- HfZrTi2O8 [Pm]: DFT (PBEsol) average bond length from Zr to its 5 closest atoms 2.022 Å, average bond length from Hf to its 5 closest atoms 2.009 Å